First-principles data

* the reaction CCHCHCHCO* → CHCHCHC* + CO* on Pt(111): optB88-vdW//rev-vdW-DF2 (remark: not checked against measurements) Δ_rE for separately adsorbed species -0.52 eV
* elementary step AlClI3* → AlI3* + Cl* on the Al/Cu-terminated η2-CuAl(001) surface, with cell axes ordered b < c < a: RPBE//rev-vdW-DF2 barrier height from the adsorbed reactant to the transition state 0.00 eV
* Ge(111), with one H on each top Ge atom, etch step (*Ge)GeH3 + HF(g) → *GeH + GeH3F(g) (HF breaking the last Ge-Ge back bond), 1.25 nm² cell: transition-state theory on HSE06-D3(BJ)//r2SCAN+rVV10 (remark: r2SCAN+rVV10 missed its lab check on barriers) log₁₀ of the barrier-crossing rate (s⁻¹ per free site) from the gas phase at 25 °C and 1 Torr -25.9, log₁₀ of the barrier-crossing rate (s⁻¹ per free site) from the gas phase at 250 °C and 1 Torr -13.7, log₁₀ of the barrier-crossing rate (s⁻¹ per free site) from the gas phase at 600 °C and 1 Torr -7.1, log₁₀[k(25 °C)/s⁻¹] for reaction from the adsorbed complex -18.8
* amorphous oxide of In and Zn in the atomic ratio 5:1, In atom (bonded to 6 O; 2.82 Å from the defect) at interstitial H (charge -1; as a hydroxyl; nearest metals Zn at 2.2 Å, In at 2.3 Å, In at 2.6 Å, In at 2.8 Å and In at 3.4 Å): HSE06 on r2SCAN geometries (remark: such values missed their lab check, which had only other elements; a learned potential made the glass; it may ionize in a larger cell; metals trap two of the electrons, and in HSE06 such forms are almost never as stable as charge +1) ¹¹⁵In NMR quadrupolar coupling parameter C_Q -228 MHz
* AlBr2I* dissociation to AlBr2* + I* on the (110) face of Al-terminated D0₂₃ (ZrAl3-type) ZrAl3: r2SCAN+rVV10//rev-vdW-DF2 (remark: the same calculation in rev-vdW-DF2 missed its lab check; the saddle is mainly another motion than the bond's breaking) barrier height from the adsorbed reactant to the transition state 0.06 eV, E_TS relative to the gas-phase reactant -2.52 eV
* clean Si(100)-p(2×2) asymmetric-dimer surface after addition of 13.5 Cl/nm², one impact of a neutral 25 eV Ar atom, projectile launched perpendicular to the surface, aimed to miss chlorine 2.7 Å deep by 1.76 Å and silicon 7.7 Å deep by 1.50 Å, 0 K substrate, depths taken from the highest host atom, negative above it: r2SCAN molecular dynamics (remark: one trajectory, not a mean) depth of the incident particle at 38.3 fs 1.14 angstrom, depth of the incident particle at 44.9 fs 1.78 angstrom, depth of the incident particle at 108.5 fs 6.61 angstrom, depth of the incident particle at 257.7 fs 4.06 angstrom, depth of the incident particle at 452.7 fs 0.68 angstrom, depth of the incident particle at 725.7 fs -2.70 angstrom
* a-In–Ga–Zn–O with cation ratio In:Ga:Zn = 2:1:2, O atom (bonded to 1 In and 3 Zn; 3.97 Å from the defect) at an O vacancy holding one H (charge -1; as H on metal; the missing O was bonded to 3 In and 1 Ga; nearest metals Ga at 1.8 Å, In at 2.2 Å, In at 2.4 Å, In at 2.5 Å and Ga at 3.4 Å): r2SCAN meta-GGA (remark: not checked against measurements; a learned potential made the glass; it may ionize in a larger cell; metals trap two of the electrons, and in HSE06 such forms are almost never as stable as charge +1; without the cell's charged background, about 0.2 eV higher per unit of positive charge; with the core hole its sign may differ) O 1s binding energy shift in the initial-state approximation, relative to the O mean in the pristine film 0.00 eV, defect-induced initial-state shift in the O 1s binding energy of the same atom 0.01 eV
* Si0.5Ge0.5(100)(2×1) with two Cl per dimer (one on each atom), etch step (*Si)SiCl3 + *Ge-Cl → *Si-*Ge + SiCl4(g), where the two that stay were already bonded before the step (SiCl4 leaving, with a neighbour's Cl; once the site has reacted with 2 Cl2), on the Si atom starting with three Si–Cl bonds (2.05, 2.05, 2.06 Å) and one Si–Si bond (2.46 Å), rupture of the 2.46 Å bond, 1.22 nm² per cell: r2SCAN+rVV10 (remark: this method missed its lab check on desorption; includes the strain of a crowded layer; may include the relief of strain in an etched pit; one random arrangement of the alloy) reaction energy E_rxn with the separated products as the final state -0.92 eV
* cyclo[C(CH2CH3)(SiI3)CHCHCHCH] adsorbed on Ni/Si-terminated NiSi(010) (axes b < a < c): detailed balance with unit sticking on r2SCAN+rVV10//rev-vdW-DF2 (remark: the same calculation in rev-vdW-DF2 missed its lab check on binding energies) lg(k_des/s⁻¹) at T = 200 °C -5.8, lg(k_des/s⁻¹) at T = 300 °C -1.2, lg(k_des/s⁻¹) at T = 400 °C 2.0
* an extra W atom in amorphous HfAl2O5, charge +4, mean over cells' lowest sites: r2SCAN meta-GGA (remark: a learned potential made the glass) Bader effective charge of W, positive for electron loss 2.35 e, net magnetic moment (spin) 0.0 Bohr magnetons
* beta-Si3N4 [P63/m], Pb on the Si site, direction-averaged, at a neutral defect density of 1e20 cm^-3: HSE06 (partly with r2SCAN force constants) + T-matrix and Boltzmann transport (remark: the same calculation in r2SCAN missed its lab check; this method makes the pure crystal's conductivity far too high) phonon thermal conductivity at room temperature with mean free paths limited to 20 nm by boundary scattering 16.7 W m⁻¹ K⁻¹, phonon thermal conductivity at room temperature with mean free paths limited to 100 nm by boundary scattering 28.6 W m⁻¹ K⁻¹, phonon thermal conductivity at room temperature with mean free paths limited to 1000 nm by boundary scattering 38.6 W m⁻¹ K⁻¹
* WC [P-6m2], (01-12) slab, WC-type, 16.1 Å thick, relaxed p(1×1) cell, d(cut) = 0.41 Å, C termination opposite W termination, W side, W at 1.07 Å below the surface-most atom: r2SCAN meta-GGA (remark: r2SCAN probably overstates the clean faces' magnetism) vertical shift from the bulk lattice site (positive towards the vacuum) 0.02 angstrom, displacement parallel to the surface from the ideal bulk site 0.02 angstrom, partial charge from Bader analysis 1.01 e, minimum W-C distance 2.195 angstrom, atomic magnetic moment 0.03 Bohr magnetons
* amorphous SiO2 with 4.1 OH per nm², O atom (in C4H10AlO; bonded to C and Al; accepting 2 H bonds from O) of the adsorbed product of the step O-H* + AlMe2(OiPr) → O-AlMe(OiPr)* + CH4, coverage 0.69 per nm²: PBEsol ΔSCF on r2SCAN+rVV10 geometries (remark: not checked against measurements; one small patch, and a learned potential made the glass; the surface is metastable, as it has a lower form; the product may have lower forms) O 1s binding energy shift relative to O bonded to C and Al in gas-phase AlMe2(OiPr) 0.26 eV
* glassy InGaZnO4, reaction Ga-O + CH3OH → Ga-OCH3 + H-O of one molecule with one Ga-O bond, representative Ga–O bond of 1.86 Å, attacked Ga 5-coordinated by O, leaving O bonded to 2 Ga, 1 In and 1 Zn at 91°, 100° and 158° to the bond: PBE0-D3(BJ) on r2SCAN+rVV10 geometries (remark: the same calculation in r2SCAN+rVV10 missed its lab check on reaction energies; a learned potential made the glass; other bonds change too; the search is unsure in glasses with a metal; the attacked bond doesn't fully break; includes a lasting rearrangement of the glass) E(product) − E(empty glass) − E(free molecule) 2.23 eV
* monoclinic ZrO2 [P21/c], Ge on Zr's site next to Sr on Zr's site, in its lowest form at each charge: r2SCAN meta-GGA (remark: not checked against measurements) relaxation volume ΔV_rel of the -2 charge state, Fermi energy at the valence band edge 11.3 Å^3, relaxation volume of the defect with charge -2, electron chemical potential at the CBM 11.1 Å^3, slope of defect formation energy vs. (001) biaxial tensile strain, charge state -2, Fermi level at VBM -112 meV/%, strain derivative of the defect formation energy under uniaxial tension along [100], charge state -2, Fermi level at the VBM -137 meV/%
* a-In–Ga–Zn–O with cation ratio In:Ga:Zn = 1:4:1, O atom (neighbours Ga at 1.88 Å (which has 4 O), Ga at 1.96 Å (5 O), Ga at 2.02 Å (5 O); 2.61 Å from the defect) at an O vacancy (charge +2; the missing O was bonded to 1 In and 2 Ga; nearest metals In at 1.8 Å, Ga at 2.2 Å, Ga at 2.5 Å, In at 3.2 Å and Ga at 3.5 Å): HSE06 on r2SCAN geometries (remark: such values missed their lab check; a learned potential made the glass; includes a lasting rearrangement of the glass) ¹⁷O quadrupole coupling C_Q (eQV_zz/h) 7.67 MHz, electric-field-gradient (EFG) asymmetry η 0.31
* cubic Y2O3 [Ia-3], Ni on Y's site, charge 0, spin 1/2, on the Y site with 6 O at a mean 2.28 Å, about Ci symmetry, nucleus: Y with 6 O at 2.24 to 2.34 Å, 3.4 Å from the atom with the most spin, mean of 2 alike: PBEsol on HSE06 geometries (remark: hardly checked against measurements for such a metal; the isotropic part lacks core polarization) A_iso(⁸⁹Y) -0.23 MHz, anisotropic ⁸⁹Y hyperfine parameter b (A∥ = a + 2b) 0.08 MHz
* Al2Au [Fm-3m], vacancy-mediated migration of Cu, Al-site substitutional–vacancy pair, vacancy also on the Al site: optB86b-vdW on r2SCAN geometries (remark: not checked against measurements; an upper bound; activation energies built on it missed their lab check) E_m (3D) 0.94 eV, energy of the highest solute–vacancy exchange transition state above the lowest-energy solute–vacancy pair 0.63 eV
* hydroxylated monoclinic HfO2(001), with 7.6 bridging OH per nm², recoil ejection of H from the surface, kick along the outward normal to the H atom, which has 1 H-O bond to the surface and is outermost, 1.06 nm² cell at 0 K: r2SCAN meta-GGA (remark: not checked against measurements) rigid dissociation energy for loss of neutral H (no atoms relaxed) 5.12 eV
* MgO, N on the O site adjacent to Sc on the Mg site, charge 0, atom: Sc with 1 N at 2.00 Å and 5 O at 2.14 to 2.22 Å, part of the defect: PBEsol ΔSCF on r2SCAN geometries (remark: such values missed their lab check, which had only other elements) Sc 2p BE shift referenced to the scandium-on-magnesium defect with charge +1 -1.44 eV
* m-HfO2(001) between two Ti3AlC(001) contacts, O atom (bonded to 3 Hf at 1.98 to 2.13 Å; 3.4 Å from the defect's centre; 4.3 Å into the monoclinic HfO2(001) from the electrode's outer plane) at Nb on Hf's site (2.2 Å into the monoclinic HfO2(001) from the electrode's outer plane) in a stack: LAK ΔSCF on r2SCAN geometries (remark: atoms' shifts narrowly missed their lab check; one small model of the interface; the stack's own moments are left out; the oxide's binding energies are probably too high) Fermi-level-referenced O 1s binding energy (calibrated with one measured line) 531.09 eV
* α-Al2O3, Ca on the Al site adjacent to interstitial H, ground-state configuration in each charge state: HSE06 hybrid DFT (remark: the supercell may bias an open shell's anisotropy; not checked against measurements) (+2/+1) charge transition level above the VBM at -1.5% hydrostatic volume change 0.226 eV, (+2/+1) charge transition level above the VBM at +1.5% hydrostatic volume change 0.346 eV, (+2/+1) charge transition level above the VBM at -2% biaxial strain in the (001) plane 0.275 eV, (+2/+1) charge transition level above the VBM at +2% biaxial strain in the (001) plane 0.132 eV, thermodynamic transition level (+2/+1) relative to the valence band maximum, uniaxial stress along [100] giving -1% strain, energetically preferred orientation 0.298 eV, thermodynamic transition level (+2/+1) relative to the valence band maximum, uniaxial stress along [100] giving +1% strain, energetically preferred orientation 0.257 eV
* half a monolayer of O in threefold-hollow sites on Mo(110), 2×1, band of the S-H stretch of SH bonded to three Mo (one mode per cell) at the reacting site after the step H2S → SH* + H* (H2S dissociates at a bond to H), cell area 1.1 nm²: r2SCAN+rVV10 (remark: such values missed their lab check in r2SCAN+rVV10; the product may have lower forms) harmonic frequency 2497 1/cm, Morse estimate of the anharmonic vibrational wave number 2377 1/cm, harmonic frequency with H replaced by D 1792 1/cm
* 4H-SiC, S on the Si site, 4H polytype, charge -1, spin 1/2, on the quasi-cubic site of Si, about Cs symmetry, nucleus: C with 1 S at 1.87 Å and 3 Si at 1.88 Å, 3.27 Å from the atom with the most spin: PBEsol on HSE06 geometries (remark: rough, as it's sensitive to the k-mesh) carbon-13 contact hyperfine coupling 38.5 MHz, anisotropic ¹³C HFC A_aniso (A∥ = A_iso + 2A_aniso) 10.2 MHz
* SiI2N(C(CH3)(NCH(CH3)2))(CH(CH3)2)* → SiIN(C(CH3)(NCH(CH3)2))(CH(CH3)2)* + I* on the Co/Si-terminated CoSi(100) surface: harmonic transition-state theory on optB88-vdW//rev-vdW-DF2 (remark: the same calculation in rev-vdW-DF2 missed its lab check on barriers; close to its periodic image, so may depend on the cell's size) log10(k_1/s⁻¹), forward step, T = 200 °C 11.2, log10(k_1/s⁻¹), forward step, T = 300 °C 11.4, log10(k_1/s⁻¹), forward step, T = 400 °C 11.6, log10 of the site-normalized backward rate constant in s⁻¹ at unit coverages, 300 °C 6.4
* the reaction SiH2I2* → SiH2I* + I* on Ru/Si-terminated CsCl-type RuSi(110) precovered with 6.2 CO per nm², 0.97 nm² cell: harmonic transition-state theory on RPBE//rev-vdW-DF2 (remark: it may split as it lands; the saddle has no imaginary mode on a rigid slab; the reactant is unbound in this method, so this means little) log10(k_1/s⁻¹), forward step, T = 200 °C -1.4, log10(k_1/s⁻¹), forward step, T = 300 °C 1.0, log10(k_1/s⁻¹), forward step, T = 400 °C 2.7
* amorphous oxide of In and Zn in the atomic ratio 2:1, In atom (bonded to 6 O; 2.68 Å from the defect) at an O vacancy holding two H (charge +2; as one H on metal and a hydroxyl; the missing O was bonded to 4 In; nearest metals In at 1.9 Å, In at 2.4 Å, In at 2.5 Å, In at 2.9 Å and Zn at 3.5 Å): r2SCAN meta-GGA (remark: not checked against measurements; a learned potential made the glass; without the cell's charged background, about 0.2 eV higher per unit of positive charge; with the core hole its sign may differ) In 1s binding energy shift in the initial-state approximation, relative to the In mean in the pristine film -0.10 eV, defect-induced initial-state shift in the In 1s binding energy of the same atom 0.17 eV
* CoSi2 [Fm-3m], diffusion of interstitial He, path involves Co kick-out, forming He_Co: RPBE + harmonic transition-state theory on rescaled r2SCAN geometries and vibrations (remark: not checked against measurements; one saddle of the network is mostly a move of host atoms, with an assumed prefactor) log10 of the diffusion coefficient in m²/s at 100 °C -35.5, log10 of the diffusion coefficient in m²/s at 400 °C -22.2, log10 of the diffusion coefficient in m²/s at 800 °C -16.0, diffusion activation energy Q (from the slope of the Arrhenius plot at 400 °C) 2.22 eV, log10 of the diffusion pre-exponential factor D_0 (m²/s) at 400 °C -5.5
* SiH2Cl adsorbed on Si-terminated NiSi2(111) precovered with 15.6 Ni per nm², 1.15 nm² cell: rev-vdW-DF2 nearest surface Ni distance from adsorbate Si 2.29 angstrom, shortest silicon-silicon bond from adsorbate to surface 2.89 angstrom, nearest surface Ni distance from adsorbate H 1.67 angstrom, nearest surface Ni distance from adsorbate Cl 2.38 angstrom, Si–H bond length in the adsorbate 1.63 angstrom, Si–Cl bond length in the adsorbate 2.16 angstrom
* bare rutile SnO2(110), ordered monolayer of the carboxylic acid C8H8O2 (R-COOH → RCOO* + H*, R = benzyl, H* on a surface anion): rev-vdW-DF2 (remark: not checked against measurements; sensitive to the slab's thickness; a small difference, which magnifies errors) differential reaction energy per molecule from 2.33 to 3.11 molecules/nm² (negative = favorable) -2.1 eV
* carbon vacancy near the interface of SiO2 with the two polar faces of 4H-SiC in model 3, SiO2 on C-face 4H-SiC(000-1), interface 2, 3.2 Å deep in the 4H-SiC, site with 4 Si neighbours: HSE06 hybrid DFT (remark: one site in one model; a metastable level; a nearby site is lower; a lower state of another sort isn't counted; includes a wider rearrangement of the stack; involves a charge that breaks a bond of the interface's own; this method missed its lab check; includes rebonding) Franck–Condon level for +1 → 0 above the valence band top of 4H-SiC 2.15 eV, lattice relaxation energy following the vertical +1 → 0 transition 1.08 eV, Franck–Condon level for 0 → +1 above the valence band top of 4H-SiC 0.32 eV, lattice relaxation energy following the vertical 0 → +1 transition 0.75 eV, mass-weighted structural difference between the equilibrium geometries in charge states +1 and 0 11.2 amu^½ Å
* reaction H2O* + O* → 2 OH* on Al/Rh-terminated RhAl(110) precovered with 8.9 O per nm², surface cell area 1.01 nm²: optB88-vdW//rev-vdW-DF2 (remark: not checked against measurements; the surface itself rearranges; the layer rearranges into a higher form than its reference, and a lower one may exist; may include a further rebuilding of the surface) Δ_rE for separately adsorbed species -0.19 eV